According to r2SCAN+SOC, a substitutional sulfur impurity at the carbon site (S_C) in C1 Hf3 P1 (space group No. 63) (1 of 6 replaced) has an average DOS within approximately ±0.4 eV of the Fermi level of 0.318 states/eV per atom.